DFT results

PBEsol predicts that La4PdAg3 in P4/mmm has an incompressibility of 61 GPa.
PET-OMAD-S (machine-learned potential) gives Ta5WRu4 in P4/mmm (remark: doubtful: the cell is unstable against strain in DFT) an incompressibility of 252 GPa.
r2SCAN predicts that YScVAsO8 in I-4m2 has an incompressibility of 148 GPa.
vdW-DF-C09 gives SrPd2As2P2 in Immm an incompressibility of 85 GPa.
LDA predicts that GaAl3Sb2As2 in Cmm2, #35 has an incompressibility of 64 GPa.
PET-OMat-S (machine-learned potential) gives AlSc2Y3N6 in C2/m, #12 an incompressibility of 169 GPa.
MACE-MPA-0 (machine-learned potential) gives CoIr2Ru in P4/mmm, #123 an incompressibility of 322 GPa.
PBEsol predicts that SnGaAg2Sr in Imm2, #44 has an incompressibility of 62 GPa.